Computed values

## clean (0001) face of Al₂O₃ in the alpha phase, surface Al atom (bonded to 3 O, and to Cl of the adsorbate; 0.5 Å above the adsorbate-free surface's top heavy atom) beside reacted Si2Cl6 (split into Cl5Si2 (on Al and O) and Cl (on Al)), coverage 0.73 per nm²
r2SCAN ΔSCF on r2SCAN+rVV10 geometries results
remark: its lab check passed, but had no case like this; its calibration, in a metal, may not carry over; other products may be lower
Al 2p3/2 binding energy (referenced to the vacuum level of the adsorbate-free surface, calibrated to one measured line): 78.81 eV